Calculated properties

| formula | symmetry | case | method | defect formation enthalpy ΔH$_f$ [eV] |
|---|---|---|---|---|
| CdMg$_3$O$_8$Sn$_2$ | C2/m, No. 12 | neutral V$_\text{Sn}$ center, 28-atom cell, from the pure elements | MACE-MPA-0 (machine-learned potential) | 9.32 |